DFT results

Compound & Space group & System & Functional & Remark & Result \\
\hline
NaLa2RbTe4 & P2/m & - & MACE-MPA-0 (machine-learned potential) & - & lowest optical phonon at the zone centre (negative if imaginary) 39.93 cm⁻¹ \\
BaPdO3 & P6322 & on the lattice of CaPdO3 & r2SCAN+D3(BJ) & - & lowest optical phonon at the zone centre (negative if imaginary) -193.9 cm⁻¹; mean electronic relative permittivity 5.837; long-wavelength refractive index (mean over directions) 2.416; birefringence (extraordinary less ordinary index) 0.674 \\
Ba4Hf3O10 & I4/mmm & +0.75% shear strain between [100] and [001] & PET-OMat-S (machine-learned potential) & - & lowest optical phonon at the zone centre (negative if imaginary) 51.57 cm⁻¹ \\
Ni4Au & R-3m & - & PBEsol & - & lowest optical phonon at the zone centre (negative if imaginary) 58.28 cm⁻¹ \\
CaRu2GeAs & I4mm & - & r2SCAN & - & lowest optical phonon at the zone centre (negative if imaginary) 144.3 cm⁻¹ \\
HfZr3Pt2 & P4mm & - & PBEsol & - & lowest optical phonon at the zone centre (negative if imaginary) 71.80 cm⁻¹ \\
Mg2STe & I-42d & at 1 GPa & r2SCAN & - & lowest optical phonon at the zone centre (negative if imaginary) 70.62 cm⁻¹; mean lattice thermal conductivity at 300 K 8.644 W/(m K); lattice thermal conductivity across the c axis at 300 K 8.764 W/(m K); lattice thermal conductivity along the c axis at 300 K 8.403 W/(m K); mean lattice thermal conductivity at 300 K with a single isotope of each element 8.998 W/(m K) \\
CdHgZn2Te4 & Cm & +2% uniaxial deformation along [100], cell otherwise fixed & r2SCAN & - & lowest optical phonon at the zone centre (negative if imaginary) 25.59 cm⁻¹ \\
LaScAl2 & P4/mmm & - & r2SCAN & - & lowest optical phonon at the zone centre (negative if imaginary) 111.3 cm⁻¹ \\
CaNiAlSi2 & I-4m2 & cell parameters taken from CaPdAlSi2 & PBEsol & - & lowest optical phonon at the zone centre (negative if imaginary) 92.37 cm⁻¹ \\
LiSnBr3 & P21/m & sheared by +3.38% between the [100] and [010] axes & PBEsol & - & lowest optical phonon at the zone centre (negative if imaginary) 24.15 cm⁻¹; mean electronic relative permittivity 4.258; long-wavelength refractive index (mean over directions) 2.063 \\
Mg2CdZnO4 & P4mm & - & BLYP & - & lowest optical phonon at the zone centre (negative if imaginary) 75.11 cm⁻¹ \\
Zr3Al & P63/mmc & - & PBEsol & - & lowest optical phonon at the zone centre (negative if imaginary) 87.80 cm⁻¹ \\
In3GaAlP5 & Cm & at 4 GPa & r2SCAN & - & lowest optical phonon at the zone centre (negative if imaginary) 61.49 cm⁻¹; mean electronic relative permittivity 8.844; long-wavelength refractive index (mean over directions) 2.974 \\
SbAl3BAs5 & R3m & - & PET-OMat-S (machine-learned potential) & - & lowest optical phonon at the zone centre (negative if imaginary) 25.14 cm⁻¹ \\
CdZn4Se5 & R3m & -2.25% biaxial strain in the (0001) plane, other dimensions held & r2SCAN & - & lowest optical phonon at the zone centre (negative if imaginary) 28.11 cm⁻¹ \\
ZnPt2In & Pmm2 & - & BEEF-vdW & - & lowest optical phonon at the zone centre (negative if imaginary) 33.71 cm⁻¹ \\
Zr3Ir6Fe2Co & C2/m & - & PET-OMat-S (machine-learned potential) & - & lowest optical phonon at the zone centre (negative if imaginary) 75.32 cm⁻¹ \\
Lu3CuO6 & P-1 & - & r2SCAN+D4 & - & lowest optical phonon at the zone centre (negative if imaginary) 82.70 cm⁻¹ \\
MgCdPt2In2 & P-4m2 & -1% biaxial strain in the (001) plane & PET-OMAD-S (machine-learned potential) & - & lowest optical phonon at the zone centre (negative if imaginary) 68.90 cm⁻¹ \\
TiO2 & R3m & - & rVV10 & - & lowest optical phonon at the zone centre (negative if imaginary) -278.7 cm⁻¹ \\
AlN (aluminum nitride) & P42/mnm & at 12 GPa & r2SCAN & doubtful: the pseudopotential, basis or grid may have caused an error & lowest optical phonon at the zone centre (negative if imaginary) 120.0 cm⁻¹ \\
AuCuAl2Se4 & I-4 & sheared by +2.25% between the [100] and [001] axes & SevenNet-0 (machine-learned potential) & - & lowest optical phonon at the zone centre (negative if imaginary) 18.90 cm⁻¹ \\
CaPtGe & Imm2 & at 1.5 GPa & r2SCAN & - & lowest optical phonon at the zone centre (negative if imaginary) 77.99 cm⁻¹ \\